Simulation summary

Calculations on Nb3TeBr7 (P3m1) (on the lattice of Nb3TeI7) with rev-vdW-DF2 yield a calculated smallest direct gap of 0.669 eV.
Calculations on Ba3SSe2 (P-3m1) ((11-20) in-plane biaxial strain of -1%) with PBEsol0 yield a calculated band gap of 3.40 eV.
Calculations on LaPdPtGe2 (F222) (ordered I-4m2 structure) with HSE03 yield a calculated band gap of 0.00 eV.
Calculations on SnGe3STeSe2 (Amm2) with r2SCAN meta-GGA (remark: doubtful: it includes the strain energy of another functional's geometry) yield an energy relative to the Pm order with 62% unlike pairs of 14.95 meV/atom.
Calculations on Sr3Ca3Zn2 (P2/m) with PET-OMat-S (machine-learned potential) yield an energy of formation of -0.10 eV/atom.
With WC, we obtain for Cd3CaO4 (Cmmm) (remark: doubtful: the gap is so narrow that the bands may be crossed or inverted) a calculated band gap of 0.14 eV.
Calculations on CdZn6Te7 (R3m) with MACE-MPA-0 (machine-learned potential) (remark: without LO-TO splitting) yield a top optical phonon of 180 cm-1.
With HSE06 hybrid DFT, we obtain for Na2SrMnP2O8 (P-3m1) a volume of 12.2 Å³/atom.
With r2SCAN meta-GGA, we obtain for magnesium silicide (Mg2Si) (Pnma) a density of states within about 0.4 eV of the Fermi level of 0.161 states/eV per atom.
With DFT (PBEsol), we obtain for GdRhGa (C2/m) a shortest distance from Rh to another atom of 2.496 Å.
Calculations on FeCoSi (Pnma) with DFT (PBEsol) (remark: doubtful: the run may have ended in a false, metastable or unconverged electronic or spin state) yield a longest distance from Si to its first shell of neighbours of 2.529 Å.
With DFT-LDA, we obtain for Hf3Fe4In (R-3m) a density of states within about 0.2 eV of the Fermi level of 1.164 states/eV per atom.
With MACE-MPA-0 (machine-learned potential), we obtain for MgZn5S3Te3 (P3m1) (remark: without LO-TO splitting) a top optical phonon of 340 cm-1.
With HSE06 hybrid DFT, we obtain for AlGeTaO6 (P42nm) (+2% uniaxial strain along [001]) a lattice constant a of 4.489 Å, a lattice constant c of 8.944 Å, a density of 6.938 g/cm³, a mean distance to the nearest neighbour of 1.911 Å, a shortest distance from Ge to its first shell of neighbours of 1.895 Å and a longest distance from Ge to its first shell of neighbours of 1.914 Å.
Calculations on CsAgS3 (C2/c) with DFT (PBEsol) yield a volume of 26.8 Å³/atom.
Calculations on RbPaF6 (Cmme) with r2SCAN meta-GGA (remark: doubtful: it includes the strain energy of another functional's geometry) yield an energy of formation of -3.80 eV/atom.
With HSEsol, we obtain for rutile nickel(II) fluoride a calculated smallest direct gap of 5.713 eV and a largest spin moment on one atom of 1.776 μB. Experiment gives it a band gap of 9.0 eV and an ordered moment of 2 μB (tetragonal, for Ni, 23 K).
With DFT (PBEsol), we obtain for K2RuF6 (P-3m1) a volume of 14.6 Å³/atom.
Calculations on Hf3Zr3Ta2N2 (Fmmm) with HISS yield a volume of 17.8 Å³/atom.
With PET-OMat-S (machine-learned potential), we obtain for TaVPt4Ni2 (C222) a bulk modulus of 237 GPa.
Calculations on NiIn4 (I41/a) with PET-OMat-S (machine-learned potential) yield a volume of 23.3 Å³/atom.
With DFT (PBEsol), we obtain for TaNb6 (I4/mmm) ((001) in-plane biaxial strain of +0.8%) a volume of 17.6 Å³/atom.
Calculations on PuRhIn (P-62m) with r2SCAN meta-GGA (remark: not the ground state) yield a net moment of 1.75 μB/atom.
With DFT (PBEsol), we obtain for Cs2GeBr3Cl2I (Cm) a volume of 34.1 Å³/atom.
Calculations on Hg5ZnS4Te2 (P3m1) with Stillinger-Weber (force field) yield a shear modulus (Hill average) of 18.97 GPa, a Young's modulus (Hill average) of 51.86 GPa, an elastic constant C11 of 89.31 GPa, an elastic constant C12 of 52.60 GPa, an elastic constant C13 of 50.61 GPa and an elastic constant C33 of 98.88 GPa.
Calculations on Cs2BaPb2Te4 (C2/m) with GW (G0W0 from HSE06) yield a calculated smallest direct gap of 1.703 eV.
With r2SCAN meta-GGA, we obtain for Nb2Ni2Zn3 (C2/m) a density of states within about 0.2 eV of the Fermi level of 0.628 states/eV per atom.
With HSE06 hybrid DFT, we obtain for KScBi2O6 (R3) (ordering with R3 symmetry, 25% of pairs unlike) a calculated band gap of 3.18 eV.
Calculations on C3H3BrO2 (Cmc21) (under an applied pressure of 4 GPa) with r²SCAN+rVV10 yield a hole mass (harmonic mean over directions) of 2.969 m_e and a median energy of the optical transitions of 8.735 eV.
With B1WC, we obtain for C20H18 (C2) a calculated smallest direct gap of 4.244 eV.
With DFT (PBEsol), we obtain for CoMn (P4/mmm) a volume of 10.2 Å³/atom.
Calculations on AuZnI3 (C2/m) (lattice fixed to that of InZnI3) with r²SCAN+rVV10 yield a mean distance to the nearest neighbour of 2.571 Å and a mean distance from the Au site to its 3 nearest neighbours of 2.704 Å.